Formula & Space group & Case & Theory & Remark & Result \\
\hline
Co5Cu2Ru & Immm, No. 71 & shear strain of +4.5% between the [001] and [100] directions & LDA (VWN) & - & theoretical Eg 0.00 eV \\
CsRbLi2Br4 & Imm2 & - & r2SCAN+D3(BJ) & - & average electron effective mass 0.39 m_0 \\
Br4Cl2In2Pd & I4/mmm, No. 139 & - & r2SCAN-L & - & volume 28.4 Å³ per atom \\
AgAu3Bi4O8 & R-3m, No. 166 & - & BLYP & - & theoretical Eg 0.72 eV \\
Cu6InV & P4/mmm, No. 123 & - & DFT (r2SCAN) & not the ground state & vt (polycrystal) 2.103 km/s; Debye temperature from elastic constants 299.2 K \\
Bi2Cd & P-3m1, No. 164 & - & vdW-DF2 & without LO-TO splitting & top zone-centre optical mode 83 cm⁻¹ \\
Pb2SrTe3 & P-3m1, No. 164 & - & DFT (PBEsol) & - & volume 34.4 Å³ per atom \\
BiIO & - & two-dimensional (2D) nanosheet, both in-plane lattice constants changed by +0.75% & DFT (PBEsol) & - & valence band maximum below the vacuum level 6.35 eV \\